Simulation summary

formula	case	functional	remark	result
gaseous tBuOH	name: tert-butanol	binary-encounter-Bethe (BEB) theory on G0W0 levels//ωB97X-D3(BJ)	not checked against measurements	total electron-impact ionization cross section at 100 eV 13.2 Å²; total electron-impact ionization cross section at 200 eV 10.6 Å²; total electron-impact ionization cross section at 500 eV 6.29 Å²; total electron-impact ionization cross section at 1000 eV 3.83 Å²
reaction SiHCl3* → SiHCl2* + Cl* on Si-terminated IrSi(011) (axes b < a < c) precovered with 7.6 Cl per nm²	1.57 nm² surface supercell	r2SCAN+rVV10//rev-vdW-DF2	the same calculation in rev-vdW-DF2 missed its lab check on clean surfaces' barriers; the layer rearranges into a higher form than its reference, and a lower one may exist	activation barrier from the adsorbed reactant 1.73 eV; energy of the transition state relative to the gas-phase reactant 1.41 eV
the reaction Al(C2H5)3* → Al(C2H5)2* + C2H5* on Al/Ir-terminated IrAl(110) precovered with 6.8 Cl per nm²	1.02 nm² cell	harmonic transition-state theory on RPBE//rev-vdW-DF2	any barrier to entering the layer is left out; the saddle is mainly another motion than the bond's breaking; may be too fast, as any rise to the separated fragments isn't counted	log10 of the reaction probability per collision from the gas (300 °C, if the layer doesn't block it) -12.7
clean GaN(10-10) surface	ordered monolayer of the thiol C6H5F9S (R-SH → RS* + H*, R = 1H,1H,2H,2H-perfluorohexyl, H* on a surface anion), molecules packed at 2.43 per nm², 2 to a cell	rev-vdW-DF2	this kind of calculation missed its lab check; such tilts were far too large	mean tilt of the tails from the surface normal 58 degrees